First-principles data

hexagonal Ni3Sn by r2SCAN+SOC (remark: not checked against measurements) => SF, summed over both spins 23.6 Å⁻², mean Fermi velocity vF 4.18 ×10⁵ m/s, N(EF) 0.526 states/(eV atom)
L12 TaRh3 (#221) by PBEsol (remark: not checked against measurements) => SF, summed over both spins 31.6 Å⁻², mean Fermi velocity vF 6.25 ×10⁵ m/s, N(EF) 0.492 states/(eV atom)
B2 AuCd by r2SCAN (remark: not checked against measurements; the lattice has imaginary phonons at 295 K in one or more functionals) => SF, summed over both spins 32.9 Å⁻², mean Fermi velocity vF 15.9 ×10⁵ m/s, N(EF) 0.243 states/(eV atom)
LuRh3B2 (P6/mmm) by HSE06 (remark: not checked against measurements) => SF, summed over both spins 24.5 Å⁻², mean Fermi velocity vF 6.92 ×10⁵ m/s, N(EF) 0.319 states/(eV atom)
intermetallic Ni2In3 (#164) by TASK (remark: not checked against measurements) => SF, summed over both spins 20.7 Å⁻², mean Fermi velocity vF 8.51 ×10⁵ m/s, N(EF) 0.293 states/(eV atom)
intermetallic YPd (#63) by PBEsol (remark: not checked against measurements) => SF, summed over both spins 25.0 Å⁻², mean Fermi velocity vF 5.54 ×10⁵ m/s, N(EF) 0.643 states/(eV atom)
L10 titanium aluminide by RPBE (remark: not checked against measurements) => SF, summed over both spins 33.6 Å⁻², mean Fermi velocity vF 4.18 ×10⁵ m/s, N(EF) 0.899 states/(eV atom)
NiAs-type IrSn by PBEsol (remark: not checked against measurements) => SF, summed over both spins 27.9 Å⁻², mean Fermi velocity vF 8.98 ×10⁵ m/s, N(EF) 0.390 states/(eV atom)
NiAs-type CuSn by TASK (remark: not checked against measurements) => SF, summed over both spins 33.1 Å⁻², mean Fermi velocity vF 13.6 ×10⁵ m/s, N(EF) 0.289 states/(eV atom)
strontium nickel germanide SrNi2Ge (#194) by PBEsol (remark: not checked against measurements) => SF, summed over both spins 29.2 Å⁻², mean Fermi velocity vF 6.13 ×10⁵ m/s, N(EF) 0.574 states/(eV atom)
D022 VNi3 (#139) by r2SCAN+SOC (remark: not checked against measurements) => SF, summed over both spins 25.3 Å⁻², mean Fermi velocity vF 3.73 ×10⁵ m/s, N(EF) 0.534 states/(eV atom)
L12 TaIr3 (#221) by PBEsol (remark: not checked against measurements) => SF, summed over both spins 23.7 Å⁻², mean Fermi velocity vF 7.71 ×10⁵ m/s, N(EF) 0.311 states/(eV atom)
MoP (P-6m2) by r2SCAN (remark: not checked against measurements) => SF, summed over both spins 26.9 Å⁻², mean Fermi velocity vF 7.06 ×10⁵ m/s, N(EF) 0.369 states/(eV atom)
lanthanum nickel silicide LaNi2Si (#166) by TASK (remark: not checked against measurements) => SF, summed over both spins 25.1 Å⁻², mean Fermi velocity vF 6.40 ×10⁵ m/s, N(EF) 0.478 states/(eV atom)
yttrium nickel boride YNi4B (#191) by r2SCAN+SOC (remark: not checked against measurements) => SF, summed over both spins 19.2 Å⁻², mean Fermi velocity vF 4.29 ×10⁵ m/s, N(EF) 0.367 states/(eV atom)
tungsten aluminum boride MAB phase by PBEsol (remark: not checked against measurements) => SF, summed over both spins 14.0 Å⁻², mean Fermi velocity vF 5.55 ×10⁵ m/s, N(EF) 0.194 states/(eV atom)